Simulation summary

PBEsol gives CuCoP2O7 (space group C2) (at 16 GPa) (remark: doubtful: the run may have ended in a false, metastable or unconverged electronic or spin state) a magnetic moment of 0.3 μB per atom.
GFN1-xTB (tight binding) predicts that ordered Hf$_{0.5}$Ti$_{2.5}$C$_2$ (space group P3m1) (16 GPa) has a volume of 12 Å³ per atom.
r2SCAN predicts that Pb$_2$HfSrO$_6$ (space group F$\bar{4}$3m) (lattice fixed to that of CaHfPb$_2$O$_6$) has a median energy of the optical transitions of 7.106 eV.
PBEsol gives Ni$_3$Fe$_8$Mn (space group Pmmm) (10 GPa) a density of states within about 0.4 eV of the Fermi level of 1.181 states/eV per atom, a spin polarisation near the Fermi level of -25.77 % and a largest spin moment on one atom of 2.719 μB.
PBEsol predicts that Ba$_2$SrTe$_3$ (space group P$\bar{3}$m1) has a volume of 40 Å³ per atom.
r2SCAN gives Cd$_2$AuPtLa (space group P4/nmm) a density of states within about 0.2 eV of the Fermi level of 0.393 states/eV per atom.
HSE06 predicts that AuNaCaGeS$_4$ (space group C2) has a theoretical smallest direct gap of 2.927 eV and a hole mass (harmonic mean over directions) of 0.915 m_e.
r2SCAN gives L10 RhTi (under biaxial strain of -2% in the (001) plane) a strain normal to the (001) plane of 2.205 %.
r2SCAN gives Ta2MoSi2 (space group P4/mbm) a volume of 15 Å³ per atom.
PBEsol predicts that MnBi2AlO6 (space group R3) has a formation energy of -1.8 eV per atom.
HSE06 predicts that GaInRb$_2$As$_2$O (space group Cm) (3 GPa) has a theoretical smallest direct gap of 1.942 eV.
rVV10 predicts that C4H10N2S4 (space group P21/c) (at 2 GPa) has a lowest optical phonon at the zone centre (negative if imaginary) of 43.19 cm⁻¹.
TM predicts that InAgCoSb (space group Pmn2$_1$) (remark: doubtful: it includes the strain energy of another functional's geometry) has a formation energy of 0.0 eV per atom.
PET-MAD-S 1.6 (machine-learned potential) predicts that CsTaF$_6$ (cesium hexafluorotantalate) (space group R$\bar{3}$m) has a formation energy of -3.5 eV per atom.
PET-OMat-S (machine-learned potential) predicts that Ti2MnIr2PdMg2 (space group P-4m2) has a volume of 15 Å³ per atom.
HSE06 gives RuTi$_3$ (space group P4/mmm) a theoretical band gap of 0.0 eV.
r2SCAN gives Co$_4$Ge (space group C2/c) (non-spin-polarized) a density of states within about 0.2 eV of the Fermi level of 1.993 states/eV per atom and an energy relative to the ferromagnetic start of 354.7 meV per Co atom.
PBEsol gives PtBa$_2$ (space group R$\bar{3}$m) (remark: doubtful) a formation energy of -0.6 eV per atom.
HSE06 predicts that Mn$_5$NiRh$_4$ (space group P3m1) has a theoretical band gap of 0.0 eV.
r2SCAN predicts that GaPtMo (space group Cmmm) (-1% axial strain in the [100] direction) has a density of states within about 0.2 eV of the Fermi level of 0.508 states/eV per atom, an energy relative to the unstrained cell of 0.226 meV/atom and a uniaxial stress, positive in tension of -0.514 GPa.
r2SCAN gives AuNi$_2$ZrHf (space group Cmmm) (under biaxial strain of +1% in the (001) plane) a volume of 16 Å³ per atom.
PBEsol gives NiRbO$_6$I (space group P312) (1.5 GPa) a median energy of the optical transitions of 3.595 eV.
mBEEF predicts that C15 Co$_2$Ta has a density of states within about 0.2 eV of the Fermi level of 0.780 states/eV per atom, a spin polarisation near the Fermi level of 39.15 % and a largest spin moment on one atom of 1.340 μB.
HSE06 gives Al$_4$B$_2$P$_5$Sb (space group P3m1) (remark: doubtful: it includes the strain energy of another functional's geometry) a formation energy of -0.2 eV per atom.